Computed values

Compound, Symmetry, Case, Theory, Remark, Result
(110) Heusler Pd₂MgSb surface, -, 4.6 Å slab, LDA, doubtful: it includes the strain energy of another functional's geometry, γ_surf 0.94 J m⁻²
(100) VLaO₄ surface, P4/nbm, 11.5 Å slab, LDA, -, CBM depth below vacuum 4.39 eV
Na2IrF6, P-31m, "neutral Ir interstitial, 27-atom cell, from the pure elements", SevenNet-0 (machine-learned potential), -, E_f 2.26 eV
(100) Al₄InP₄As surface, Imm2, 7.9 Å slab, HSEsol+SOC, -, computed electronic band gap 1.81 eV
RuWO5, Pmma, "(110) surface, 4.0 Å film", LDA, -, electronic DOS in a window of about ±0.2 eV centered on the Fermi energy 0.412 states/eV per atom
ZrPt2Si2, P4/nmm, "(100) surface, 7.8 Å film", r2SCAN+SOC, -, work function φ 4.51 eV
CoIrTa₄, P4/mcc, "neutral missing cobalt atom, vs. pure elements, 24 atoms/cell", r2SCAN+rVV10, -, E_f 2.90 eV
(110) Zn₃Ca₂Sr surface, P4/mmm, 7.8 Å slab, BLYP, -, γ_surf 0.65 J m⁻²
Al₃Ru₂, I4/mmm, "gold on the aluminum site (next to 6 Al and 8 Ru), 1/15 substitution", WC, -, electronic DOS in a window of about ±0.4 eV centered on the Fermi energy 0.305 states/eV per atom
Nb2CuCS2, P3m1, "(11-20) surface, 8.3 Å film", r2SCAN, -, work function φ 4.57 eV
Ag₄K₄Rb₄AsP₃, Cm, -, HSE06, -, volume 30.7 Å3/atom
VTi₃N₂, Imma, -, mBEEF, -, electronic DOS in a window of about ±0.4 eV centered on the Fermi energy 0.578 states/eV per atom
(101̄0) Fe₃Y₂Si surface, P6₃/mmc, 8.8 Å slab, r2SCAN, -, net spin moment 1.17 μ_B/atom
Ga4Al3P4As3, R3m, "neutral Al vacancy (site 1 of 3), 42-atom cell, from the pure elements", LDA, doubtful: it includes the strain energy of another functional's geometry, E_f 5.12 eV
(112̄0) Al₄PtRu₃ surface, R3̄m, 8.4 Å slab, r2SCAN, -, electronic DOS in a window of about ±0.2 eV centered on the Fermi energy 0.507 states/eV per atom
FeGe2, I4/mcm, -, PBEsol+DMFT, -, largest long-lived d-shell local moment in the paramagnetic state 0.917 μ_B; max. instantaneous d moment 1.892 μ_B